Calculated properties

crystal & space group & system & functional & remark & result \\
\hline
Pt-Ag compound Pt13Ag3 & P-6m2 & - & hybrid DFT (HSE06) & - & density of states within about 0.4 eV of the Fermi level 0.719 states/eV per atom \\
sodium indium germanide (NaInGe) & F-43m & Cd_Na center, substitution level 1/8 & r2SCAN-L & doubtful: it includes the strain energy of another functional's geometry & substitution energy 1.19 eV \\
calcium nitride (Ca3N2) & P-3m1 & (10-11)-oriented surface, 8.9 Å thick film & r2SCAN+D3(BJ) & - & ionization energy 2.50 eV \\
orthorhombic MgGeN2 & Pna21 & Mn substituting for Ge, 1 in 8 & hybrid DFT (HSE06) & doubtful: it includes the strain energy of another functional's geometry & substitution energy 1.96 eV \\
Y-Lu-Au compound Y2LuAu5 & Amm2 & - & PET-OMAD-S (machine-learned potential) & - & bulk modulus 99 GPa \\
Hf2WTiC4 & R3m & (11-20) surface, 6.3 Å film & hybrid DFT (HSE06) & - & density of states within about 0.2 eV of the Fermi level 0.256 states/eV per atom \\
YSiTe3 & - & neutral V_Si center in a sheet, 40-atom cell, chemical potentials of the pure elements & DFT (r2SCAN) & - & formation energy 3.45 eV \\
Mg-Pt-Zn compound MgPt5Zn4 & P4/mmm & (110)-oriented surface, 8.1 Å thick film & hybrid DFT (HSE06) & - & work function 4.41 eV \\